Calculated properties

BiMgZnInO6 in R3 by an estimate of the branch point (r²SCAN) → charge neutrality level above the VBM 2.83 eV
PbHg3CdZn4Sn3O16 in P2 by an estimate of the branch point (r²SCAN) → charge neutrality level above the VBM 1.83 eV
PbGe7O16 in Cmmm by an estimate of the branch point (r²SCAN) → charge neutrality level above the VBM 2.58 eV
tellurium trioxide in P-31c by an estimate of the branch point (r²SCAN+rVV10) → charge neutrality level above the VBM 3.03 eV
SrCdPF in P4/nmm by an estimate of the branch point (r²SCAN+rVV10) → charge neutrality level above the VBM 0.02 eV
Cd3TeS2 in Fdd2 by an estimate of the branch point (r²SCAN+rVV10) → charge neutrality level above the VBM 1.11 eV
Tl2Cd5Te3F6 in I-4m2 by an estimate of the branch point (r²SCAN+rVV10) → charge neutrality level above the VBM 0.68 eV
ordered Mg0.25Hg0.5Zn0.25S in Pmn21 by an estimate of the branch point (r²SCAN) → charge neutrality level above the VBM 1.26 eV
Mg3Zn3In2N2S6 in Pca21 by an estimate of the branch point (r²SCAN) → charge neutrality level above the VBM 1.72 eV
Hg4Al2GeTe5Br8 in I-4 by an estimate of the branch point (r²SCAN+rVV10) → charge neutrality level above the VBM 0.38 eV
Cd4OS3 in I-42m by an estimate of the branch point (r²SCAN+rVV10) → charge neutrality level above the VBM 1.46 eV
BiGaGe7O18 in P42nm by an estimate of the branch point (r²SCAN) → charge neutrality level above the VBM 2.44 eV